First-principles data

RPBE predicts that a (110)-oriented ordered In0.5Ga0.5N surface (I-42d) (film thickness 3.4 Å) has an E_vac − E_VBM of 5.26 eV. PBE+U gives a (100)-oriented YVO4 surface (I4_1/amd) (film thickness 3.6 Å) an E_vac − E_VBM of 6.91 eV. hybrid DFT (HSE06) predicts that the (110) surface of zinc-blende BP (F-43m) (7.9 Å film) has an E_vac − E_VBM of 6.19 eV. DFT (LDA) predicts that the (001) surface of Ga2Al2GeO8 (C2/m) (15.2 Å film) has an E_vac − E_VBM of 7.02 eV. DFT (r2SCAN) gives a (010)-oriented SnSi5 surface (Imm2) (hydrogen-terminated film, 17.8 Å thick) an E_vac − E_VBM of 4.37 eV. HSE06@PBE gives the (010) surface of HfSiO4 (Cmmm) (9.8 Å film) an E_vac − E_VBM of 8.09 eV. DFT (r2SCAN) predicts that a freestanding sheet of Al5GaTe3Se3 (remark: doubtful) has an E_vac − E_VBM of 5.61 eV. RPBE predicts that a (0001)-oriented alpha-quartz SiO2 surface (P3_221) (film thickness 9.1 Å) has an E_vac − E_VBM of 8.02 eV. Experimentally, SiO2 (amorphous) has an ionisation energy of 9.4 eV. DFT (PBEsol) gives a (11-20)-oriented wurtzite SnC surface (P6_3mc) (hydrogen-terminated film, 3.5 Å thick) an E_vac − E_VBM of 5.43 eV. DFT (PBE) predicts that a (100)-oriented Al4N3F3 surface (C2) (film thickness 16.4 Å) has an E_vac − E_VBM of 4.75 eV. DFT (PBEsol) predicts that a (001) slab of MgO (thickness t ≈ 10 Å) has an E_vac − E_VBM of 5.27 eV. rev-vdW-DF2 predicts that a sheet of Sc2SeTe2 (R-3m) (1 layer) has an E_vac − E_VBM of 5.37 eV. revPBE gives the (11-20) surface of LaLuO3 (P3m1) (7.5 Å film) an E_vac − E_VBM of 3.74 eV. HSE06@PBE gives a (010)-oriented BiF3 surface (Pnma) (film thickness 7.2 Å) an E_vac − E_VBM of 9.42 eV. PBE0@PBE gives a (010)-oriented ordered In0.25Ga0.5Al0.25P surface (Cm) (film thickness 7.9 Å) an E_vac − E_VBM of 6.23 eV. HSE06@PBE gives the (11-20) surface of CdMgSSe (R3m) (8.4 Å film) an E_vac − E_VBM of 6.81 eV.